Calculated properties

## bond scission of adsorbed MoO2Cl2 that gives MoO2Cl* and Cl* on molybdenum (111)
harmonic transition-state theory on rev-vdW-DF2 results
remark: this method missed its lab check on barriers; the barrier may be too low, as DFT didn't follow the whole path; it probably has a faster way to split
log10 of the rate constant of the forward reaction in s⁻¹ at 200 °C: 12.0
log10 of the rate constant of the forward reaction in s⁻¹ at 300 °C: 12.2
log10 of the rate constant of the forward reaction in s⁻¹ at 400 °C: 12.3
log10 k_b (s⁻¹ per site, unit coverages) at 300 °C: 6.0
log10 of the probability of reaction per surface impingement from the gas at 300 °C: 0.0

## the aqueous cleavage of the Si-Si bond of SiH2-SiH2 in the ring SiH2(SiH2)3 (a cluster model of amorphous silicon) by HF, 3 further explicit waters, etchant at 1 mol/L, associative path
ωB97M-V/SMD//B3LYP-D4 results
remark: this method missed its lab check; the change with temperature is unreliable
maximum Gibbs energy rise from the reactants or any minimum to a later transition state at 80 °C: 82.7 kJ mol⁻¹
decadic logarithm of the Eyring–Polanyi rate per bond in s⁻¹ at 80 °C with etchant at 1 mol dm⁻³: 0.6

## amorphous InGaZnO4, O atom (neighbours Ga at 1.92 Å (which has 4 O), Ga at 2.12 Å (5 O), In at 2.16 Å (5 O), In at 2.22 Å (5 O); 3.6 Å from the defect) at interstitial H (charge -1; as H on metal; nearest metals Zn at 1.7 Å, In at 1.9 Å, Zn at 2.6 Å, Zn at 3.4 Å and Ga at 3.4 Å)
r2SCAN meta-GGA results
remark: such values missed their lab check; a learned potential made the glass; usually not the lowest form at this charge
C_Q (e²qQ/h) of ¹⁷O: 2.98 MHz
quadrupole asymmetry parameter η: 0.32

## a-SiO2 with a surface OH coverage of 4.1 per nm², reaction [C2H2N3]* + Hf(NMe2)4 → NMe2* + [C2H2N3]Hf(NMe2)3 (Hf(NMe2)4 = tetrakis(dimethylamido)hafnium) at a full inhibitor layer of 1,2,4-triazole (bound by triazole + OH* → C2H2N3* + H2O; 3.4 per nm²), less one molecule per cell,, supercell area 1.45 nm², p_gas = 10 Pa
transition-state theory on r2SCAN+rVV10 results
remark: not checked against measurements; one patch of a glass that a learned potential made; the slab has a lower form; with estimated vibrations
log₁₀ of the net reaction rate per surface site (s⁻¹) at 150 °C, side reactions ignored: 2.5
log₁₀ of the net reaction rate per surface site (s⁻¹) at 250 °C, side reactions ignored: 1.0
log₁₀ of the net reaction rate per surface site (s⁻¹) at 350 °C, side reactions ignored: 0.0

## gas-phase reaction Si(CH3)3(OCH3) + SiF(OH)(OSiH3)2 → Si(CH3)3(OSiF(OSiH3)2) + CH3OH, second reactant: a molecular model of a silanol beside a fluoride; surface modeled: silica
PBE0-D3(BJ)//ωB97X-D3(BJ) results
remark: not checked against measurements
ΔH‡(298 K) relative to separated reactants on the singlet surface: 84.4 kJ mol⁻¹

## elementary step NH3* + I* → NH2* + HI* on Al/Rh-terminated RhAl(110)
harmonic transition-state theory on optB88-vdW//rev-vdW-DF2 results
remark: the same calculation in rev-vdW-DF2 missed its lab check on barriers
log10(k_f/s⁻¹) at 200 °C, per site at unit coverages: -4.8
log10(k_f/s⁻¹) at 300 °C, per site at unit coverages: -1.9
log10(k_f/s⁻¹) at 400 °C, per site at unit coverages: 0.1
log10 k_b (s⁻¹ per site, unit coverages) at 300 °C: 11.8

## amorphous In-Ga-Zn oxide (In:Ga:Zn = 10:1:1), O atom (bonded to 4 In at 2.12 to 2.43 Å), defect-free, quenched sample 1
LAK on r2SCAN geometries results
remark: such values missed their lab check; a learned potential made the glass
C_Q (e²qQ/h) of ¹⁷O: 1.93 MHz

## Ti2Rh (I4/mmm), r2SCAN-relaxed structure
HSE06 + Boltzmann transport with a constant mean free path results
remark: not checked against measurements
[ρ(B) − ρ(0)]/ρ(0) (orbital, B ⊥ J, mean of three axes, Bλ = 100 T nm): 0.42 %
[ρ(B) − ρ(0)]/ρ(0) (orbital, B ⊥ J, mean of three axes, Bλ = 1000 T nm): 19 %
longitudinal orbital magnetoresistance Δρ/ρ at Bℓ = 100 T nm, averaged over three axes: 0.22 %
longitudinal orbital magnetoresistance Δρ/ρ at Bℓ = 1000 T nm, averaged over three axes: 11 %